Crystal  Symmetry  Theory  ωp for majority-spin electrons [eV]  Majority-spin electronic density of states N_↑(EF) [per eV per atom]  Majority-spin electron–phonon coupling constant λ  Transport EPC parameter in the majority spin channel  Drude plasma energy ħω_p in the minority-spin channel [eV]  N(EF) for minority spin [per eV per atom]
CsCl-type GdCd  Pm-3m, No. 221  DFT-PBEsol  2.4  0.60  0.47  0.54  2.9  0.48